First-principles data

formula  space group  system  functional  result
LiBiTe2  R-3m  -  r2SCAN  electron band mass 0.19 mₑ
KRb3Sr4Bi4  I4mm  -  MN15  calculated band gap 1.86 eV
CoFI  P21/m  -  r2SCAN+rVV10  total magnetic moment per atom 1.00 μB per atom
barium metatantalate  P-31m  +3% (11-20) biaxial strain, out-of-plane dimension fixed  PBEsol  mean clamped-ion dielectric constant 3.923; n_avg (long-wavelength limit, mean over directions) 1.981